{"compound": "NaAgSr2Cl6", "space_group": "R3, No. 146", "method": "r²SCAN+rVV10", "⟨q_Bader⟩(Na) [e]": 0.88, "⟨q_Bader⟩(Ag) [e]": 0.62, "⟨q_Bader⟩(Sr) [e]": 1.64, "⟨q_Bader⟩(Cl) [e]": -0.80}
{"compound": "CoAuSe2", "space_group": "P21/m, No. 11", "method": "DFT (r2SCAN)", "⟨q_Bader⟩(Co) [e]": 0.61, "⟨q_Bader⟩(Au) [e]": 0.04, "⟨q_Bader⟩(Se) [e]": -0.32}
{"compound": "Tl2LaPuS4", "space_group": "P2/m, No. 10", "method": "r²SCAN+rVV10", "⟨q_Bader⟩(Tl) [e]": 0.59, "⟨q_Bader⟩(La) [e]": 1.90, "⟨q_Bader⟩(Pu) [e]": 1.82, "⟨q_Bader⟩(S) [e]": -1.23}
{"compound": "HfNbCAs", "space_group": "P63mc, No. 186", "method": "DFT (r2SCAN)", "⟨q_Bader⟩(Hf) [e]": 1.81, "⟨q_Bader⟩(Nb) [e]": 1.50, "⟨q_Bader⟩(C) [e]": -2.04, "⟨q_Bader⟩(As) [e]": -1.27}
{"compound": "La2RuPt3Si4", "space_group": "P-4m2, No. 115", "method": "DFT (r2SCAN)", "⟨q_Bader⟩(La) [e]": 1.62, "⟨q_Bader⟩(Ru) [e]": -0.69, "⟨q_Bader⟩(Pt) [e]": -1.76, "⟨q_Bader⟩(Si) [e]": 0.68}
{"compound": "Cu4Te3S", "space_group": "Pmn21, No. 31", "method": "DFT (r2SCAN)", "⟨q_Bader⟩(Cu) [e]": 0.33, "⟨q_Bader⟩(Te) [e]": -0.19, "⟨q_Bader⟩(S) [e]": -0.75}
{"compound": "(NH4)2C4O4", "space_group": "P21/c, No. 14", "method": "r²SCAN+rVV10", "⟨q_Bader⟩(C) [e]": 0.86, "⟨q_Bader⟩(H) [e]": 0.51, "⟨q_Bader⟩(O) [e]": -1.27, "⟨q_Bader⟩(N) [e]": -1.21}
{"compound": "Ag2AlBS4", "space_group": "I-4", "method": "DFT (r2SCAN)", "⟨q_Bader⟩(Ag) [e]": 0.44, "⟨q_Bader⟩(Al) [e]": 2.34, "⟨q_Bader⟩(B) [e]": 1.64, "⟨q_Bader⟩(S) [e]": -1.22}
{"compound": "BaP4O11", "space_group": "P21/c, No. 14", "method": "DFT (r2SCAN)", "⟨q_Bader⟩(Ba) [e]": 1.77, "⟨q_Bader⟩(P) [e]": 3.86, "⟨q_Bader⟩(O) [e]": -1.57}
{"compound": "Sr6As3O2", "space_group": "I4/mmm, No. 139", "method": "r²SCAN+rVV10", "⟨q_Bader⟩(Sr) [e]": 1.44, "⟨q_Bader⟩(As) [e]": -1.86, "⟨q_Bader⟩(O) [e]": -1.52}
{"compound": "GeNb3(PO4)6", "space_group": "R3", "method": "DFT (r2SCAN)", "⟨q_Bader⟩(Ge) [e]": 2.75, "⟨q_Bader⟩(Nb) [e]": 2.93, "⟨q_Bader⟩(P) [e]": 3.92, "⟨q_Bader⟩(O) [e]": -1.46}
{"compound": "C19H14BrNO5", "space_group": "P21, No. 4", "method": "r²SCAN+rVV10", "⟨q_Bader⟩(C) [e]": 0.16, "⟨q_Bader⟩(H) [e]": 0.08, "⟨q_Bader⟩(O) [e]": -0.91, "⟨q_Bader⟩(N) [e]": 0.46, "⟨q_Bader⟩(Br) [e]": -0.09}
{"compound": "Sc4CoIn3", "space_group": "P4/mmm, No. 123", "method": "DFT (r2SCAN)", "⟨q_Bader⟩(Sc) [e]": 1.34, "⟨q_Bader⟩(Co) [e]": -1.64, "⟨q_Bader⟩(In) [e]": -1.24}
{"compound": "BaSr2Po3", "space_group": "P-3m1, No. 164", "method": "r²SCAN+rVV10", "⟨q_Bader⟩(Ba) [e]": 1.37, "⟨q_Bader⟩(Sr) [e]": 1.47, "⟨q_Bader⟩(Po) [e]": -1.43}
{"compound": "HgCdCl2", "space_group": "R-3m, No. 166", "method": "r²SCAN+rVV10", "⟨q_Bader⟩(Hg) [e]": 0.02, "⟨q_Bader⟩(Cd) [e]": 1.20, "⟨q_Bader⟩(Cl) [e]": -0.61}
{"compound": "In", "space_group": "Fm-3m", "method": "DFT (r2SCAN)", "⟨q_Bader⟩(In) [e]": 0.00}